Calculated properties

| crystal | space group | system | method | cleavage energy [meV/Å²] | tensile surface stress averaged over directions [N/m] |
|---|---|---|---|---|---|
| CuP10 | P-1, triclinic | (011) slab, outermost layer P, subsurface 3 P | r²SCAN+rVV10 | 20.4 | 0.1 |
| TaNiS5 | Cmcm, orthorhombic | (010) slab, outermost layer S, subsurface 4 S | r²SCAN+rVV10 | 21.6 | 0.1 |